Calculated properties

Formula; Space group; Case; Theory; Calculated band gap [eV]
MgCd5Te6; Cm; (010) surface, 13.7 Å film; hybrid DFT (HSE06); 2.20
LiBi3O4At2; Amm2; (110) surface, 7.9 Å film; HISS; 2.02